BaAuBi in F-43m, (210) surface
functional: PBE
remark: perhaps lowered by a distortion
surface energy per unit area: 0.38 J m⁻²

MgAl2S4 in #82, gap: HSE06, wavelength: 589, thickness: 500
functional: r2SCAN
calculated E_P at the smallest direct gap: 0.00 eV